compound	space group	case	method	remark	atomic volume [A^3/atom]
Pd4AgGa	Cmmm, #65	-	HSE06	-	15.2
MnNi2As	P4/mmm	-0.8% biaxial strain in the (001) plane	r2SCAN	doubtful	12.1